{"formula": "the reaction HCHO* → HCO* + H* on Ru(0001) precovered with 1.3 PhEt per nm²", "case": "1.59 nm² cell, PhEt: ethylbenzene", "xc": "harmonic transition-state theory on optB88-vdW//rev-vdW-DF2", "remark": "the same calculation in rev-vdW-DF2 missed its lab check on clean surfaces' barriers; any barrier to entering the layer is left out", "log10 of the reaction probability per collision from the gas (300 °C, if the layer doesn't block it)": 0.0}
{"formula": "the reaction HCOOH* → HCOO* + H* on Mo(321) precovered with 10.8 F per nm²", "case": "1.11 nm² cell", "xc": "harmonic transition-state theory on optB88-vdW//rev-vdW-DF2", "remark": "the same calculation in rev-vdW-DF2 missed its lab check on clean surfaces' barriers; any barrier to entering the layer is left out", "log10 of the reaction probability per collision from the gas (300 °C, if the layer doesn't block it)": -3.3}
{"formula": "bond-breaking step RhCl3* → RhCl2* + chlorine adatom on rhodium (111) with a preadsorbed C2H5 density of 5.0 nm⁻²", "case": "1.01 nm² cell", "xc": "harmonic transition-state theory on rev-vdW-DF2", "remark": "this method missed its lab check on clean surfaces' barriers; no saddle, and the path may rise further; may be too fast, as any rise to the separated fragments isn't counted", "log10 of the reaction probability per collision from the gas (300 °C, if the layer doesn't block it)": 0.0}